DFT results

formula & space group & case & method & remark & result \\
\hline
Mg3Pd4Al2 & P-3m1, no. 164 & Cd dopant on a Pd site (Cd_Pd) (8-fold site), sublattice concentration 1/16 & PET-OMat-S (machine-learned potential) & - & substitution energy 1.9 eV \\
Ti2MoBi & P4/mmm, no. 123 & neutral Bi vacancy (V_Bi), 32-atom supercell & optB86b-vdW & - & density of states within about 0.4 eV of the Fermi level 0.756 states/eV per atom \\
K2Zn2ScInCl12 & C2 & - & WC & doubtful: it includes the strain energy of another functional's geometry & energy of mixing from KZnInCl6 and KZnScCl6 in the P312 structure -0.031 meV/atom \\
Pd5HgAs & P4/mmm, no. 123 & Cu dopant on a Pd site (Cu_Pd) (12-fold site), sublattice concentration 1/20 & optB88-vdW & - & density of states within about 0.4 eV of the Fermi level 0.367 states/eV per atom \\
WRhPtNi & I-4m2, no. 119 & - & MACE-MPA-0 (machine-learned potential) & - & formation energy -0.3 eV/atom \\
ordered BiSbSe1.5Te1.5 & C2/m, no. 12 & - & PBEsol+D3(BJ) & - & computed gap between filled and empty levels 0.200 eV \\
HfGeO4 & I41/amd, no. 141 & Si dopant on a Ge site (Si_Ge), sublattice concentration 1/8 & r²SCAN & - & lattice constant a 6.660 Å; lattice constant c 6.223 Å; mean distance from the doped site to its 4 nearest neighbours 1.633 Å; change in volume per atom -0.895 % \\
4H-ZnS & P63mc & Rh substituting for Zn (site 2 of 2), 1 in 16 & r²SCAN & - & net spin moment of the cell 3 μB; largest spin moment on one atom 1.738 μB \\
Ti4CoBi2 (101) surface & I4/mcm, no. 140 & 6.5 Å thick & r²SCAN & - & work function 3.7 eV \\
willemite-type Zn2GeO4 & - & Bi dopant on a Ge site (Bi_Ge), sublattice concentration 1/6 & GGA-PBEsol & - & net spin moment of the cell 0.926 μB; largest spin moment on one atom 0.189 μB \\
GaO & Immm & (010) surface, 7.9 Å film & SevenNet-l3i5 (machine-learned potential) & - & surface energy 0.3 J/m2 \\
SrPdP & P-6m2, no. 187 & - & r²SCAN+D3(BJ)-ATM+SOC & - & formation energy -1.1 eV/atom \\
LuCuZnAs2 (11-20) surface & P3m1, no. 156 & 4.0 Å thick & GGA-PBEsol & - & computed band gap 1.1 eV \\
Mn2Pd7Sn3 & I4/mmm, no. 139 & neutral Pd vacancy (V_Pd) (next to 8 Pd and 6 Sn), 24-atom cell, chemical potentials of the pure elements & r²SCAN+rVV10 & - & formation energy 1.1 eV \\
Mg4Ag3Ge (11-20) surface & R-3m, no. 166 & 11.6 Å thick & DFT-LDA & - & density of states within about 0.2 eV of the Fermi level 0.355 states/eV per atom \\
Al4TiGeO10 & Amm2, no. 38 & neutral O vacancy (V_O) (next to 3 Al and 1 Ti), 48-atom cell, chemical potentials of the pure elements & GGA-PBEsol & - & formation energy 6.4 eV \\